Computed values

Formula; Symmetry; System; Functional; Remark; Result
gas-phase EI fragmentation pathway RuOBr4 + e⁻ → RuBr4 + O⁺ + 2e⁻; -; -; ωB97M-V//ωB97X-D3(BJ); not checked against measurements; 0 K thermochemical limit for the reaction 16.80 eV
hydroxyl-terminated α-Al2O3(0001), 15.3 bridging OH per nm²; -; "reaction O-H* + O-WCl4* → (O)2WCl3* + HCl (later ligand exchange; following O-H* + WCl5 → O-WCl4* + HCl; the grafted W is bonded to one O of the surface), lateral cell area of 1.37 nm²"; rev-vdW-DF2//r2SCAN+rVV10; not checked against measurements; "E_rxn to fully separated products 0.49 eV; E_rxn to the isolated products, best site sampled 0.32 eV; ΔE_rxn (adsorbed products, before desorption) 0.07 eV; energy of desorption of the gaseous product 0.42 eV"
wurtzite BeO; P63mc; interstitial H, charge +1, no free-carrier scattering, 1e20 defects/cm³, 300 K, relaxation-time approximation; PBEsol (partly with r2SCAN force constants) + T-matrix and Boltzmann transport; "the same calculation in r2SCAN missed its lab check on dopants that give free carriers; the defect's scattering is probably a little low; rough, as an atom is too loosely held to be harmonic"; "50% accumulation frequency of the lattice thermal conductivity 9.5 THz; MFP below which phonons contribute 50% of the lattice thermal conductivity 49 nm"
sublimation Al2(C6H12NO)2(Me)4(s) → Al2(C6H12NO)2(Me)4(g) (C6H12NO has SMILES CC([O-])=NC(C)(C)C); -; molecular crystal, space group C2; rev-vdW-DF2; "this method missed its lab check on differences between like compounds; this functional's sublimation energies depend on the pseudopotentials"; "static sublimation energy without vibrational contributions 135.3 kJ mol⁻¹; heat of sublimation at 298 K 129.6 kJ mol⁻¹; E_coh (relative to isolated molecules at the in-crystal geometry) 142.1 kJ mol⁻¹; negative of the intramolecular strain energy in the crystal -6.8 kJ mol⁻¹"
Co adatom on a free-standing GaS monolayer containing a single top-layer S vacancy; -; -; r2SCAN+rVV10; "not checked against measurements; a trap on the path costs more to leave; from below, a trap on the path costs more to leave; leaving the opening costs more"; "out-of-plane diffusion barrier across the sheet from the top side, from the landing site 1.44 eV; penetration barrier from below, relative to the landing site 0.45 eV"
baddeleyite (zirconium(IV) oxide); -; Si–H complex (Si_{Zr}–H_{i}), charge +1, C1 symmetry, local vibrational mode: the 6th highest of 6, a bend or wag of H across its bond to O; r²SCAN; may lie within the host's longitudinal optical band; "kinetic energy distribution (KED) fraction for the H atom in the defect 0.81; fraction of the mode's kinetic energy on one O atom 0.99 Å from the defect H atom 0.10"
SiBrI2* → SiBrI* + I* on the Si/Ti-terminated C54-TiSi2(131) surface (lattice parameters a < b < c); -; -; harmonic transition-state theory on optB88-vdW//rev-vdW-DF2; the same calculation in rev-vdW-DF2 missed its lab check on barriers; "log10 of the forward rate constant in s⁻¹ at 200 °C 12.3; log10 of the forward rate constant in s⁻¹ at 300 °C 12.3; log10 of the forward rate constant in s⁻¹ at 400 °C 12.3"
an extra K atom in hydrogenated amorphous silicon carbonitride (SiCN:H) with 39% H; -; charge +1, mean over cells; DD-PBE0 on r2SCAN geometries; "not checked against measurements; the glass is a bond-switching model"; overall barrier to travel 10 Å from the most stable position 0.79 eV
bare (110) face of NiAl; -; C atom (bonded to 3 H and S) of intact adsorbed MeSH, adsorbate coverage of 1.08 per nm²; PBEsol ΔSCF on r2SCAN+rVV10 geometries; not checked against measurements; core-level C 1s binding-energy shift (relative to C bonded to 3 H and S in gaseous MeSH, after adding the adsorbate-free surface's work function) -1.58 eV
orthorhombic antipolar Hf0.5Zr0.5O2 (space group No. 61, Pbca) containing yttrium on 18.8% of its cation sites and charge-balancing oxygen vacancies on 4.69% of its O sites; -; 0 GPa, Hf13Zr13Y6O61 quasirandom supercell, single configuration; r2SCAN+rVV10; "the antipolar phase is strongly distorted; a more distorted form of the stress-free antipolar phase is lower"; "effective coordination of O atoms 3.4; mean interatomic distance from O to its bonded neighbors 2.154 angstrom"
wurtzite GaN; P63mc; vacancy of Ga next to a vacancy of N, charge +3, spin 3/2, about Cs symmetry, nucleus: Ga with 4 N at 1.93 to 1.95 Å, 1.93 Å from the atom with the most spin, mean of 2 alike; DD-PBE0 on HSE06 geometries; "a state with opposed spins is lower; the ground state is unsure"; "⁶⁹Ga quadrupole coupling constant -9.43 MHz; Voronoi atomic spin population ρ -0.003 electrons"
wurtzite AlN alloyed with In at 33.3% of the cation sites; -; (0001) growth plane, 0% biaxial strain, one quasi-random Al32In16N48 simulation cell, free of domain walls; LDA; not checked against measurements; "elastic stiffness coefficient c11 (Voigt notation) 323 GPa; elastic stiffness coefficient c12 (Voigt notation) 132 GPa; elastic stiffness coefficient c13 (Voigt notation) 107 GPa; elastic stiffness coefficient c33 (Voigt notation) 332 GPa; elastic stiffness coefficient c44 (Voigt notation) 85 GPa"
B- and P-doped silica glass with B:P:Si = 3:2:14 (simulated as Si28B6P4O75); -; reaction B-O + HCl → B-Cl + H-O of one molecule with one B-O bond, at one 1.37 Å bond picked for a low transition state, with the attacked B bonded to 3 O, and the leaving O to 1 B and 1 Si at an angle of 127° to the bond, before the molecule comes; r2SCAN+rVV10; the glass is a bond-switching model; "Bader charge on the attacked B atom 2.43 e; QTAIM charge of the leaving O atom -1.62 e"
substrate-free ultrathin film of anatase-type TiO2 (parent space group I41/amd, (101) orientation, 4 cation layers); -; (2×1) cell, 5 H2O(ads)/39 Å² on each side; LDA on r2SCAN+rVV10 geometries; the same calculation in r2SCAN+rVV10 missed its lab check; "E_surf (mean of both faces, relative to the crystal and free H2O at 0 K) -1.61 J/m^2; integral adsorption energy per H2O, starting from the uncovered film (negative for exothermic uptake) -1.154 eV"
gas-phase dissociation TeCl(NHMe) → TeCl + NHMe; -; -; ωB97M-V//ωB97X-D3(BJ); not checked against measurements; energy required to break the bond at T = 0 K 2.14 eV
elemental tantalum; No. 229; Co diffusion via vacancies, occupying the Ta lattice site, associated with a missing Ta atom; r²SCAN; not checked against measurements; "activation energy for migration in three dimensions 1.60 eV; highest transition-state energy among the impurity hops, referenced to the ground-state impurity–vacancy complex 1.60 eV; solute–vacancy binding energy (positive = attractive) 0.39 eV"
the aqueous cleavage of the Ge-H bond of GeF3-H by HF; -; 3 further explicit waters, etchant at 1 mol/L, associative path; r2SCAN-D4/SMD//B3LYP-D4; "this method missed its lab check; the change with temperature is unreliable; ωB97M-V's barriers for Ge and SiGe are far above those from measured etch rates"; decadic logarithm of the Eyring–Polanyi rate per bond in s⁻¹ at 80 °C with etchant at 1 mol dm⁻³ 2.5
Sn2 cluster on Ru(0001); -; most stable isomer lying flat on the surface; r2SCAN+rVV10; -; "shortest Sn-Sn internuclear distance in the cluster 3.14 angstrom; shortest distance to a surface Ru atom 2.72 angstrom; Σq_Bader over the cluster atoms 0.64 e; ms of the cluster (Hirshfeld, net) 0.0 μB; metal–support adhesion energy of the whole cluster, with the free cluster held in its adsorbed shape (positive if bound) 7.40 eV"
the reaction Al(CH3CH(CH3)O)(C2H5)* → Al(C2H5)* + CH3CH(CH3)O* on Al-terminated Al3Ti(110); -; -; r2SCAN+rVV10//rev-vdW-DF2; this method puts whole depositions too far uphill; ΔEr (each adsorbed species calculated separately) 0.40 eV
Ti at the Σ9 (111)/(-1-15)[1-10] asymmetric tilt grain boundary in fcc Cu; -; substituting for Cu 3.2 Å from the boundary plane, one solute atom per 1.00 nm²; r²SCAN; this method missed its lab check; E_seg relative to a substitutional site in bulk Cu (negative if bound) -0.24 eV
loss of one H from SiH3OC(CH3)(CHC(CH3)(O))* to form SiH2OC(CH3)(CHC(CH3)(O))* and H* on Si-terminated CoSi2(111); -; -; harmonic transition-state theory on r2SCAN+rVV10//rev-vdW-DF2; "the same calculation in rev-vdW-DF2 missed its lab check on barriers; the saddle is mainly another motion than the bond's breaking"; "log₁₀(k_−1/s⁻¹), reverse step, per site with θ = 1 for each reacting adsorbate, T = 300 °C -1.7; log10 γ at 300 °C, γ = reaction probability per gas-surface collision 0.0"
bcc W(110) / Al-terminated θ-CuAl2(110) junction; -; layers listed bottom to top, 11:4 commensurate supercell, up to 2.3% strain, close-packed directions misaligned by 13° between successive crystals; r²SCAN; "an idealized interface; a lower structure may exist"; "interplanar distance across the W/CuAl2 interface (W lower, CuAl2 upper) 2.17 angstrom; closest W–Al contact across the lower W/upper CuAl2 interface 2.57 angstrom; closest W–Cu contact across the lower W/upper CuAl2 interface 2.58 angstrom"
reaction CHF2CHF2(g) + e⁻ → CHF2⁺(g) + CHF2⁻(g) + e⁻; -; parent molecule: 1,1,2,2-tetrafluoroethane; CCSD(T)//ωB97X-D3(BJ); not checked against measurements; 0 K thermochemical limit for the reaction 12.00 eV
reaction Mo(CH2CHCH2)* + H* → Mo* + CH3CHCH2* on Mo(110); -; -; RPBE//rev-vdW-DF2; -; activation energy relative to the separately adsorbed reactants 1.10 eV